Calculated properties

tetragonal Zr4WZn3 [P4/mmm] was studied in r²SCAN, where its N(EF) with SOC equals 0.59 per eV per atom and its E_coh (SOC) equals 4.50 eV/atom.

Within r²SCAN, tetragonal LaRhPtAl2 [P4/nmm] is found to have a N(EF) with SOC of 0.48 per eV per atom and an E_coh (SOC) of 5.40 eV/atom.

Bi4AuTe7 [P-3m1] was studied in r2SCAN+rVV10, where its N(EF) with SOC equals 0.57 per eV per atom.

orthorhombic Sc6Ir5Sn [Immm] was studied in r²SCAN, where its N(EF) with SOC equals 0.41 per eV per atom.

Within r²SCAN, orthorhombic FrLiCmO3 [Cmcm] is found to have a N(EF) with SOC of 0.34 per eV per atom.

Within r2SCAN+rVV10, orthorhombic MgIn4Bi2 [Cmmm] is found to have a N(EF) with SOC of 0.48 per eV per atom.

monoclinic TaFe2Pd8 [C2/m] was studied in r²SCAN, where its N(EF) with SOC equals 0.54 per eV per atom.

monoclinic BaPd2Sb2 [P21/m] was studied in r2SCAN+rVV10, where its N(EF) with SOC equals 0.47 per eV per atom.

Within r²SCAN, orthorhombic V2NiPt3 [Cmmm] is found to have a N(EF) with SOC of 0.95 per eV per atom and an E_coh (SOC) of 5.37 eV/atom.

Within r²SCAN, tetragonal Sr2Sn3 [P4/mbm] is found to have a N(EF) with SOC of 0.47 per eV per atom.

orthorhombic La5Ge2Te2 [Cmce] was studied in r2SCAN+rVV10, where its N(EF) with SOC equals 0.82 per eV per atom.

Within r²SCAN, LaPd6Te2 [I4mm] is found to have a N(EF) with SOC of 0.40 per eV per atom.

BaPt5Si2 [Immm] was studied in r²SCAN, where its N(EF) with SOC equals 0.36 per eV per atom.

Within r²SCAN, PdPt4Zn5 [P4/mmm] is found to have a N(EF) with SOC of 0.20 per eV per atom.

orthorhombic Sc14HfNb [Amm2] was studied in r²SCAN, where its N(EF) with SOC equals 1.04 per eV per atom and its E_coh (SOC) equals 4.21 eV/atom.

orthorhombic Sc5Pt6Al [Immm] was studied in r²SCAN, where its N(EF) with SOC equals 0.49 per eV per atom and its E_coh (SOC) equals 5.77 eV/atom.

tetragonal Ni2RhAu [P4/mmm] was studied in r²SCAN, where its N(EF) with SOC equals 0.80 per eV per atom.

Within r2SCAN+rVV10, NaCdBi [P63mc] is found to have a N(EF) with SOC of 0.03 per eV per atom.

Within r²SCAN, orthorhombic Rb3GaPb4 [Pmmn] is found to have a N(EF) with SOC of 0.34 per eV per atom.

trigonal TaNb2Te2Se4 [P3m1] was studied in r2SCAN+rVV10, where its N(EF) with SOC equals 0.55 per eV per atom.

Within r²SCAN, hexagonal Tm5Tl3 [P63/mcm] is found to have a N(EF) with SOC of 1.00 per eV per atom.

Within r2SCAN+U, ZnNiAu2O6 [C2/c] is found to have a N(EF) with SOC of 0.45 per eV per atom.

tetragonal Fe2PtAu [P4/mmm] was studied in r²SCAN, where its N(EF) with SOC equals 0.63 per eV per atom.

Within r²SCAN, orthorhombic La6Mg5Sn [Cmmm] is found to have a N(EF) with SOC of 1.02 per eV per atom.